At the PET-OMat-S (machine-learned potential) level, trigonal YbAl2Sb2 (P-3m1, #164) (remark: without LO-TO splitting) shows a highest Γ-point phonon frequency of 228 cm^-1.
According to PET-OMAD-S (machine-learned potential), tetragonal CuZnH2 (P4/mmm, #123) (remark: without LO-TO splitting) has a highest Γ-point phonon frequency of 1147 cm^-1.